## W (Im-3m, cubic), random distribution of Ru on the W sublattice, concentration of 3.0 per 100 host sites
DFT (PBEsol) results
shortest distance from Ru to the nearest Ru: 2.87 Å
shortest distance from Ru to the nearest W: 2.64 Å
shortest distance from W to the nearest W: 2.67 Å